Simulation summary

At the r2SCAN+rVV10 level, trigonal ZnGa₂As₂ (P3m1) shows an energy of formation of -0.3 eV/atom.

According to r2SCAN, NiAs-type magnesium monosulfide (P6₃/mmc) has an energy of formation of -1.6 eV/atom. Experiment gives MgS (Fm-3m) a formation enthalpy of -346 kJ/mol (298.15 K).

At the r2SCAN level, CaGe2Bi2 (P-1) shows an energy of formation of -0.3 eV/atom.

At the r2SCAN level, hexagonal Cu₃ScO₆ (P6₃mc) shows an energy of formation of -1.4 eV/atom.

At the r2SCAN+rVV10 level, Ca5MnBi2N2 (P4/mmm) shows an energy of formation of -1.1 eV/atom.

At the r2SCAN+rVV10 level, orthorhombic Nb₂SiO₇ (Cmcm) (ISPIN = 1) shows an energy of formation of -2.9 eV/atom.

At the r2SCAN level, monoclinic Ti₃CrC (C2/m) shows an energy of formation of -0.4 eV/atom.

At the r2SCAN+U level, monoclinic vanadium(II) oxide (P2/c) shows an energy of formation of -2.1 eV/atom. As measured, VO (face-centred cubic, Fm-3m) has a formation enthalpy of -431.8 kJ/mol, or -2.238 eV/atom (298 K).